First-principles data

When the gas-phase reaction CrBr2 → CrBr + Br is calculated with CCSD(T)//PBE0-D3(BJ) (remark: the program warned about an electronic state), the bond dissociation enthalpy (BDE) at 298 K is 318.3 kJ mol⁻¹.
When the gas-phase reaction Cu(acac) → Cu + acac (acac: acetylacetonato) is calculated with CCSD(T)//PBE0-D3(BJ) (remark: not checked against measurements; the program warned about an electronic state), the bond dissociation enthalpy (BDE) at 298 K is 353.7 kJ mol⁻¹.
When the gas-phase reaction Mg(OAc)2 → Mg(OAc) + OAc is calculated with CCSD(T)//PBE0-D3(BJ) (remark: not checked against measurements; the program warned about an electronic state), the bond dissociation enthalpy (BDE) at 298 K is 548.3 kJ mol⁻¹.